Computed values

[DFT (r2SCAN)] BaSrV4N8 (space group P-31m): K0 = 95 GPa